Simulation summary

PbGeTi2O6 (I4mm, No. 107) by DFT-r2SCAN (remark: doubtful: the cell and its end members may not have kept one structure) -> ΔE_mix vs. P4mm PbTiO3 and P4mm GeTiO3 -19.09 meV per atom